crystal	symmetry	case	experiment	method	net spin moment [μ_B/atom]
Ruddlesden-Popper Fe2Sr3O6	-	biaxially strained by -1.2% in the (110) plane	-	PBE	0.78
Cr2I2ClBr3	-	sheet	-	HSE06	0.75
CoFe2Ti	Amm2, orthorhombic	-	-	PBE	1.18
Fe2SeTe	-	sheet	-	LDA	0.00
TiCaCl5	C2/c, monoclinic	-0.75% axial strain in the [001] direction	-	PBEsol	0.14
FeCo2Pt	Pmm2	-	-	r2SCAN	1.71
chromium triiodide	-	sheet	-	PW91	0.75
Co3GdB2	P6/mmm, hexagonal	+3% [0001] uniaxial strain, lateral dimensions fixed	unstrained Co3GdB2 (P6/mmm): saturation moment per atom = 1.15 μB	PBEsol	1.15
NiLa2O4	Fmmm, orthorhombic	under +4.5% shear between [001] and [110]	-	PBEsol	0.00
PdCo4Fe5	P4/mmm, tetragonal	biaxially strained by +1% in the (001) plane	-	PBEsol	2.11
VMoCl6	P-31m	on the lattice of VMoBr6	-	vdW-DF-cx	0.46
Sr2TiRuO6	P4/mmm	-	-	PBEsol	0.06